First-principles data

## (11-20)-oriented Pd$_3$Pt surface (P-6m2, no. 187), film 4.1 angstroms in thickness
r2SCAN results
average nearest-neighbour interatomic distance: 2.615 Å
geometric slab thickness excluding atomic radii: 2.642 Å
minimum interatomic distance: 2.492 Å

## NiAs-type magnesium telluride (P6$_3$/mmc, no. 194), point defect P$_{\mathrm{Mg}}$, on 1 of 24 sublattice sites
HSE06 results
remark: doubtful: it includes the strain energy of another functional's geometry
substitution energy E$_{sub}$: 4.41 eV

## MoNb$_2$Si$_2$ (P4/mbm, no. 127)
r2SCAN results
ΔE$_f$: -0.60 eV per atom

## (110)-oriented BaMg$_3$ surface (Fm-3m, no. 225), film 22.0 angstroms in thickness
TM results
average DOS within approximately ±0.2 eV of the Fermi level: 0.750 states/eV per atom

## (110)-oriented BaO$_8$Ru$_2$ surface (C2/m, no. 12), film 4.7 angstroms in thickness
PBEsol results
work function: 5.59 eV

## (101)-oriented Al$_4$CuRu surface (P4/nbm, no. 125), film 11.7 angstroms in thickness
v2-sregTM results
work function: 4.70 eV

## Li7TaO6 (R3), Mn substituting for Li (site 1 of 3), 1 in 14
PBEsol results
total magnetic moment per cell: 4 μ_B
highest spin magnetic moment among all atomic sites: 4.107 μ_B

## GaAlAs2 (Imm2), (100) surface, 9.3 Å film
LDA results
remark: doubtful
average DOS within approximately ±0.2 eV of the Fermi level: 0.178 states/eV per atom